Simulation summary

* hydroxylated α-cristobalite SiO2(101) (single silanols, 4.9 OH/nm²), C atom (in C5H12CuNO; bonded to H, O and 2 C) of the adsorbed product of the step O-H* + Cu(dmap)2 → O-Cu(dmap)* + Hdmap (dmap = 1-dimethylamino-2-propoxo), coverage 0.61 per nm²: PBEsol ΔSCF on r2SCAN+rVV10 geometries (remark: its lab check passed, but had no case like this; the product may have lower forms) core-level C 1s binding energy (from the vacuum level of the adsorbate-free surface, calibrated to one measured line) 292.45 eV
* pristine monoclinic HfO2(001), C atom (bonded to O and Mo, and to O of the surface) of intact adsorbed Mo(CO)6, coverage 0.95 per nm²: r2SCAN ΔSCF on r2SCAN+rVV10 geometries (remark: its lab check passed, but had no case like this; the surface is metastable, as it has a lower form; a bond of the surface opens) core-level C 1s binding energy (from the vacuum level of the adsorbate-free surface, calibrated to one measured line) 292.59 eV
* bare, unpassivated (0001) surface of the α polymorph of Al2O3, C atom (in C2H6ClSi; bonded to 3 H and Si; C-Si 1.88 Å) of reacted SiMe2Cl2 (split into C2H6ClSi (on O) and Cl (on Al)), coverage 0.73 per nm²: HSE06 ΔSCF on r2SCAN+rVV10 geometries (remark: its lab check passed, but had no case like this; other products may be lower) core-level C 1s binding energy (from the vacuum level of the adsorbate-free surface, calibrated to one measured line) 289.56 eV
* pristine (0001) facet of β-phase Si3N4, C atom (bonded to H and 2 C, and to Si of the surface) of intact adsorbed RuCp2, coverage 0.67 per nm²: PBEsol ΔSCF on r2SCAN+rVV10 geometries (remark: its lab check passed, but had no case like this; the surface is metastable, as it has a lower form; partly dissociated, with a bond stretched by over 18%) core-level C 1s binding energy (from the vacuum level of the adsorbate-free surface, calibrated to one measured line) 289.73 eV